CuMgInTe3 (Cm) was studied in r2SCAN+rVV10, where its magnetization M equals 0.00 μB per atom.